DFT results

Calculations on eskolaite (Cr₂O₃) with PBEsol+U (remark: on the crystal relaxed again in that) yield a static permittivity of 10.8. In the lab, it shows a static permittivity of 11.9.